Q: What does r2SCAN+rVV10 give for the reaction Hf(NMe2)4 → C8H23HfN4* + H* (by C-H scission; Hf(NMe2)4 = tetrakis(dimethylamido)hafnium) at a full inhibitor layer of 1-octanethiol (bound by OctSH → C8H17S* + ½ H2; 5.7 per nm²) on Ru(0001) (clean surface) (in-plane cell area 1.57 nm²) (remark: not checked against measurements; a structure isn't fully relaxed; from a constrained structure, not a true saddle; the inhibitors move aside, over an unknown barrier)?
A: The apparent activation energy relative to the separated reactants is 4.87 eV, the E$_a$ from the adsorbed state is 5.37 eV and the ΔE‡ shift of the TS level by the inhibitor (inhibited − uninhibited, best site on each) is 8.44 eV.

Q: What does HSE06-D3(BJ)//r2SCAN+rVV10 give for the reaction Ru(tmm)(CO)3 → Ru(tmm)(CO)2* + CO (Ru(tmm)(CO)3 = tricarbonyl(trimethylenemethane)ruthenium) at a full inhibitor layer of butanethiol (bound by BuSH + F* → C4H9S* + HF; 4.2 per nm²) on a-HfO$_2$ (F coverage: 6.7 nm⁻²) (in-plane cell area 1.19 nm²) (remark: not checked against measurements; a higher saddle may lie on the way; a surface atom is drawn up, over an unknown barrier; an unconfirmed saddle; one patch of a glass that a learned potential made; the slab has a lower form)?
A: The apparent activation energy relative to the separated reactants is 2.45 eV, the E$_a$ from the adsorbed state is 3.13 eV and the ΔE‡ shift of the TS level by the inhibitor (inhibited − uninhibited, best site on each) is 1.67 eV.

Q: What does rev-vdW-DF2//r2SCAN+rVV10 give for the reaction O-H* + SiH2I2 → O-SiHI2* + H2 at a full inhibitor layer of (dimethylamino)trimethylsilane (bound by SiMe3(NMe2) + H* → SiC3H9* + C2H7N; 2.8 per nm²), less one molecule per cell, on amorphous SiO2 with 4.1 OH per nm² (1.45 nm² cell) (remark: not checked against measurements; a higher saddle may lie on the way; an unconfirmed saddle; one patch of a glass that a learned potential made; the slab has a lower form)?
A: The apparent activation energy relative to the separated reactants is 1.40 eV, the E$_a$ from the adsorbed state is 1.88 eV and the ΔE‡ shift of the TS level by the inhibitor (inhibited − uninhibited, best site on each) is 0.70 eV.

Q: What does r2SCAN+rVV10 give for the reaction ZrCp(NMe2)3 → Zr(C5H5)(NMe2)2* + NMe2* (ZrCp(NMe2)3 = (cyclopentadienyl)tris(dimethylamido)zirconium) at a full inhibitor layer of aniline (bound by aniline → C6H6N* + ½ H2; 4.5 per nm²) on bare TiN(100) (1.78 nm² cell) (remark: not checked against measurements; from a constrained structure, not a true saddle; the inhibitors move aside, over an unknown barrier)?
A: The apparent activation energy relative to the separated reactants is 4.17 eV and the ΔE‡ shift of the TS level by the inhibitor (inhibited − uninhibited, best site on each) is 5.81 eV.

Task: estimate the rev-vdW-DF2//r2SCAN+rVV10 result for the reaction [C4H9S]* + SiH3(NiPr2) → NiPr2* + [C4H9S]SiH3 (SiH3(NiPr2) = (diisopropylamino)silane) at a full inhibitor layer of butanethiol (bound by BuSH → C4H9S* + ½ H2; 6.1 per nm²), less one molecule per cell, on W(110) (clean surface) (in-plane cell area 1.48 nm²) (remark: not checked against measurements; from a constrained structure, not a true saddle; the reference layer relaxed to a lower form).
Answer: apparent activation energy relative to the separated reactants 2.65 eV and E$_a$ from the adsorbed state 3.12 eV

Task: estimate the r2SCAN+rVV10 result for the reaction CoCp(CO)2 → Co(C5H5)(CO)* + CO* (CoCp(CO)2 = dicarbonyl(cyclopentadienyl)cobalt) at a full inhibitor layer of aniline (bound by aniline → C6H6N* + ½ H2; 5.4 per nm²), less one molecule per cell, on Cu(111) (clean surface) (in-plane cell area 1.48 nm²) (remark: not checked against measurements; the top may be a constrained point on the way into the layer).
Answer: apparent activation energy relative to the separated reactants 1.87 eV and ΔE‡ shift of the TS level by the inhibitor (inhibited − uninhibited, best site on each) 2.94 eV